Computed values

1. hexagonal tantalum niobium vanadium nitride (Ta4NbVN6) (space group P-6, hexagonal): optB88-vdW (remark: doubtful: it includes the strain energy of another functional's geometry) energy relative to the composition-weighted average of Ta2VN3 and Ta2NbN3 in their P-6 forms -0.839 meV/atom